DFT results

## orthorhombic Pd₅Cu₃ (Cmmm)
r²SCAN results
plasma energy ħω_p: 5.70 eV
RMS Fermi velocity: 4.25 ×10⁵ m/s
ρ_0λ product: 8.02 ×10⁻¹⁶ Ω m²
lowest Drude plasma frequency: 5.56 eV
plasma frequency along the direction where it is highest: 5.84 eV
ρλ product along the best axis: 7.65 ×10⁻¹⁶ Ω m²